First-principles data

PBE+D3 run on SiO₂ (C2/c), -0.75% (001) biaxial strain finished: E(ε) − E(0) = 0.710 meV per atom, mean in-plane normal stress in the tension-positive convention = -0.606 GPa
r²SCAN run on MoS₂, sheet, in-plane εxx = εyy = -1% finished: computed bandgap = 0.00 eV
PBE+U run on Co2FeVO6 (P-1) finished: maximum local spin moment = 4.260 μ_B
TPSS run on Cd₂SSe (I2₁2₁2₁), +1% (001) biaxial strain finished: computed minimum direct band gap = 0.926 eV